At the r2SCAN meta-GGA level, K2Ti4O9 (potassium tetratitanate) (space group C2/m, No. 12) shows an effective hole mass along the crystallographic c axis of 8.0 m0 and a hole effective mass along b of 11 m0. According to r2SCAN meta-GGA, Rh2CuBi (space group Fm-3m) has a total ms (with SOC) of 0.06 μB per formula unit.